Simulation summary

At the DFT-PBE level, In2Ga2N3As in Pm, No. 6 shows a frequency of the lowest Γ-point optical mode (negative values denote imaginary frequencies) of 71.08 cm-1.
At the EAM (force field) level, PtAgPb in Imma, No. 74 (remark: doubtful: it relaxed to a cell whose proportions differ from the given one's by over 8%) shows a frequency of the lowest Γ-point optical mode (negative values denote imaginary frequencies) of 17.53 cm-1.